{"compound": "CHOH adsorbed on Mo(110) precovered with 8.9 Cl per nm²", "system": "1.12 nm² cell", "method": "rev-vdW-DF2", "d(C_ads–Mo_surf), shortest [Å]": 2.20, "d(H_ads–Mo_surf), shortest [Å]": 1.85, "C–H bond distance in the adsorbate [Å]": 1.20, "C–O bond distance in the adsorbate [Å]": 1.39, "O–H bond distance in the adsorbate [Å]": 0.98}
{"compound": "tricarbonyl(1,3-cyclohexadiene)ruthenium adsorbed on bare β-Mo2N(001)", "system": "coverage 0.69 per nm², intact", "method": "r²SCAN+rVV10", "remark": "the surface is metastable, as it has a lower form; at best metastable, as a reacted form is lower in r2SCAN+rVV10", "length of the shortest adsorbate-to-surface C-Mo bond [Å]": 2.16, "length of the shortest adsorbate-to-surface O-Mo bond [Å]": 2.13, "largest change in carbon-oxygen bond length on adsorption [Å]": 0.187, "largest change in ruthenium-carbon bond length on adsorption [Å]": 0.100, "largest change in d(C–C) from the free to the adsorbed molecule [Å]": -0.026}